Computed values

Compound  Symmetry  System  Theory  Theoretical band gap [eV]
iron dioxide  #102  -  WC  0.0
AcLaLi4K2As4  #12  (001)-plane biaxial strain: -0.5%  HSE06  1.5
PbCdS2  #123  -  HSEsol  0.0
Ga3NP2  #44  -  HSEsol  1.1
HgIrCu2  #123  -  PBEsol  0.0
Na2NiSnTe4  I-4  -  HSE06  0.8
Pb2Mg2S3Se  Pmm2  -  WC  0.8
NiMnTaTi  #216  (001)-plane biaxial strain: +1%  OFR2  0.0
MgCs2H4  #139  +0.8% strain applied along the [100] axis  DD-RSH-CAM  5.1
PbMg2GeN4  #31  -  mBJ  1.7
MoW  #131  -  PBEsol+DMFT  0.0
Cd3ZnTe3Se  #160  -  HSE06  1.5